Within r²SCAN, Li in the symmetric tilt Σ3(111)/[1-10] GB of fcc Cu (solute coverage of one atom per 0.66 nm²) (remark: only its sign was checked against measurements) is found to have a Δ(2γ_int) per solute atom in the Rice-Wang model, solute at its most stable site on either fracture surface (negative = embrittling) of -0.79 eV and a change in work of separation per area, solute in the most favourable surface site on either side of the fracture of -0.19 J m-2.

Within GGA-PBEsol, interstitial O at the (114)[1-10] symmetric tilt grain boundary in C11b WSi2 (one solute atom per 0.82 nm²) (remark: not checked against measurements) is found to have a Rice-Wang change in work of separation per solute atom, solute left in its as-cleaved position (negative if embrittling) of -2.22 eV.